## TiSiO4 (space group F-43m)
r2SCAN meta-GGA results
long-wavelength refractive index (mean over directions): 1.569
birefringence (extraordinary less ordinary index): 0.000